Simulation summary

Within LAK on r2SCAN geometries, an O atom (of a hydroxyl; neighbours Zn at 2.03 Å (which has 4 O), Zn at 2.05 Å (4 O), In at 2.47 Å (6 O); H at 0.968 Å; 0.97 Å from the defect) at interstitial H (charge +1; as a hydroxyl; nearest metals Zn at 2.5 Å, Zn at 2.5 Å, In at 2.8 Å, Zn at 3.4 Å and In at 3.5 Å) in a-InGaZnO4 at a low density of 5.53 g/cm³ (remark: such values missed their lab check; a learned potential made the glass) is found to have a nuclear quadrupole coupling constant C_Q of ¹⁷O of -7.05 MHz and an EFG asymmetry parameter η of 0.29.